DFT results

* monoclinic hafnia in P21/c, #14, (F_O–Ti_Hf) defect complex, O site in a shell of 3 Hf, mean radius 2.08 Å, charge states +1 and 0 with net moments of 0 μB and 1 μB respectively, the 0 state being metastable: DD-r2SCAN + one-dimensional multiphonon theory with HSE06 coupling (remark: other routes probably dominate; depends on where the coupling is taken; such values missed their lab check badly, and real capture can be far faster) σn (direct multiphonon, 300 K, q = +1) 4.5e-19 cm²
* 4H-silicon carbide, (Si_C–F_i) defect complex, cubic-like C lattice site (k), N↑ − N↓ = 1 at charge +2 and 0 at charge +1 (moments in μB), local-minimum but not lowest-energy structure at charge +1: DD-r2SCAN + one-dimensional multiphonon theory with HSE06 coupling (remark: one charge is never the lowest (negative U); the carrier changes its orbital on the way; from an extrapolated curve; other routes probably dominate; such values missed their lab check badly, and real capture can be far faster) σn (direct multiphonon, 300 K, q = +2) 6e-24 cm²
* α-Al2O3 in R-3c, C on Al's site next to a vacancy of O, net spin 0 μB at charge +3 and 1 μB at charge +2, in a metastable form at charge +3: DD-r2SCAN + one-dimensional multiphonon theory with HSE06 coupling (remark: one charge is never the lowest (negative U); the carrier changes its orbital on the way; the repulsion is overstated; such values missed their lab check badly, and real capture can be far faster) hole capture cross section by direct multiphonon emission at 300 K for the defect in charge state +2 1.2e-23 cm²